Simulation summary

Task: estimate the HSE06+D3(BJ) result for ordered W₀.₇₅Mo₀.₂₅S₀.₂₅Se₁.₇₅ (Cm).
Answer: calculated maximum gap around the Fermi energy 1.422 eV and calculated occupied-unoccupied gap 1.422 eV

Task: estimate the M06-SX result for beta-ZrMo₂O₈.
Answer: calculated maximum gap around the Fermi energy 4.975 eV and calculated occupied-unoccupied gap 4.975 eV

Q: What does RS-DDH give for Se incorporated on the S sublattice (site 1 of 8) in BeCdZn₂S₄ (Cm) (1 out of 16)?
A: The calculated maximum gap around the Fermi energy is 3.072 eV and the calculated occupied-unoccupied gap is 3.072 eV.

Q: What does HSE06 give for ordered GaP₀.₇₅As₀.₂₅ (R3m)?
A: The calculated maximum gap around the Fermi energy is 2.025 eV and the calculated occupied-unoccupied gap is 2.025 eV.
Experimentally, GaP0.75As0.25 (alloy, F-43m) has a band gap of 2.12 eV (300 K, indirect, single-crystal epitaxial film, optical measurement).

Task: estimate the HSE06 result for a neutral Si vacancy (site 2 of 3) in Mg₃GeSi₄N₈ (C2) (32 atoms/cell).
Answer: calculated maximum gap around the Fermi energy 1.490 eV and calculated occupied-unoccupied gap 1.490 eV

Q: What does evGW0@r²SCAN give for YAlCO (P6₃mc)?
A: The calculated maximum gap around the Fermi energy is 2.490 eV and the calculated occupied-unoccupied gap is 2.490 eV.

Task: estimate the HSE06 result for P incorporated on the S sublattice (site 2 of 3) in Sr₂Hf₃S₈ (C2/m) (1 out of 16).
Answer: calculated maximum gap around the Fermi energy 1.477 eV, calculated occupied-unoccupied gap 1.477 eV, net spin magnetization integrated over the cell 1 μ_B and largest atomic spin magnetic moment 0.505 μ_B

Task: estimate the HSE06+D3 result for Cl incorporated on the Ag sublattice in AgC₄N₃ (Ima2) (1 out of 4).
Answer: calculated maximum gap around the Fermi energy 3.431 eV and calculated occupied-unoccupied gap 3.431 eV

Task: estimate the r2SCAN result for Pb4Cd3SeTe6 (P-1).
Answer: calculated maximum gap around the Fermi energy 0.419 eV and calculated occupied-unoccupied gap 0.419 eV

Task: estimate the HSE06 result for La₅NO₂S₄ (P1̄).
Answer: calculated maximum gap around the Fermi energy 2.298 eV and calculated occupied-unoccupied gap 2.298 eV

Task: estimate the r2SCAN result for a neutral H interstitial defect in ordered PbS₀.₁₂₅Se₀.₃₇₅Te₀.₅ (R3̄m) (32 atoms/cell).
Answer: calculated maximum gap around the Fermi energy 0.661 eV and calculated occupied-unoccupied gap 0.000 eV

Task: estimate the HSE06 result for CdAs2 (I4122).
Answer: calculated maximum gap around the Fermi energy 0.927 eV and calculated occupied-unoccupied gap 0.927 eV
Experimentally, CdAs2 (I4122) has a band gap of 1.0 eV (approximate value, crystalline).

Task: estimate the HSE06 result for Y incorporated on the Sc sublattice in Mg₂ScBiO₆ (R3) (1 out of 7).
Answer: calculated maximum gap around the Fermi energy 3.527 eV and calculated occupied-unoccupied gap 3.527 eV

Task: estimate the HSE06 result for Hg incorporated on the Cd sublattice in ordered Mg₀.₂₅Cd₀.₅Zn₀.₂₅O (C2/m) (1 out of 8).
Answer: calculated maximum gap around the Fermi energy 1.757 eV and calculated occupied-unoccupied gap 1.757 eV

Q: What does HSE06 give for Cd incorporated on the In sublattice (site 3 of 3) in In₆AlPSb₆ (P1) (1 out of 12) (remark: doubtful: the cell isn't fully relaxed)?
A: The calculated maximum gap around the Fermi energy is 0.591 eV and the calculated occupied-unoccupied gap is 0.000 eV.

Q: What does mBJ give for Zn incorporated on the Ga sublattice (site 1 of 2) in AgCuGa₂Se₂Te₂ (C2) (with 25% zinc)?
A: The calculated maximum gap around the Fermi energy is 0.965 eV and the calculated occupied-unoccupied gap is 0.000 eV.